Simulation summary

DFT-PBEsol predicts that NaPuCO5 [P63/mmc, #194] (+3.6% biaxial strain parallel to (11-20), zero out-of-plane strain) has a maximum local spin moment of 2.364 Bohr magnetons, an energy difference ΔE with respect to the unstrained lattice of 9.167 meV/atom and an average in-plane normal stress (+ tensile, − compressive) of 2.911 GPa. HSE12 predicts that Sr2HfFeO6 [Fm-3m] has a maximum local spin moment of 1.803 Bohr magnetons. DFT-PBEsol predicts that tetragonal NdSCl [P4/nmm, no. 129] has a maximum local spin moment of 2.901 Bohr magnetons. DFT-PBEsol predicts that monoclinic BaNaNiF$_6$ [C2, no. 5] has a maximum local spin moment of 0.767 Bohr magnetons.